Calculated properties

Formula & System & Functional & Remark & Binding energy Eb of the rhodium 3d5/2 level with respect to the Fermi energy after calibration to one experimental line [eV] & Rh 3d5/2 chemical shift referenced to the substrate's own Rh 3d5/2 line [eV] \\
\hline
clean Rh(111) & surface Rh atom (bonded to 9 Rh, and to 2 Si of the adsorbate; 0.2 Å above the adsorbate-free surface's top heavy atom) beside reacted Si2H6 (split into H2Si2 (on Rh) and 4 × H (on Rh)), adsorption density 1.01 nm⁻² & PBEsol ΔSCF on r²SCAN+rVV10 geometries & its lab check passed, but had no case like this; other products may be lower & 307.22 & 0.00 \\